We ran r2SCANh on BaSrCaP2 [P3m1] and found that its calculated Eg^dir is 2.23 eV and its theoretical density is 3.32 g/cm^3. When Cr(SO4)(OH) [Cc] is calculated with GGA-PBE, the total magnetic moment per atom is 0.00 μB per atom. When RaBaFeTeO6 [I-4m2] is calculated with r2SCAN+U, the volume is 14.1 Å³ per atom. We ran r2SCAN+rVV10 on PbHfF6 [P-6] and found that its ΔHf is -3.49 eV atom⁻¹. We ran r²SCAN on AgBi2 [I4/mcm] and found that its total magnetic moment per atom is 0.00 μB per atom. We ran GGA-PBE on Hf2IrGe [Pmmn] and found that its calculated band gap Eg is 0.00 eV. When InAlO3 [R3m] is calculated with r²SCAN, the K0 is 207 GPa. When montroydite (HgO) is calculated with r2SCAN+D4, the theoretical density is 10.99 g/cm^3 and the energy above the convex hull of competing phases is -409 meV/atom. When HgO (Pnma) is measured, the density is 11.14 g/cm³ (montroydite, orthorhombic).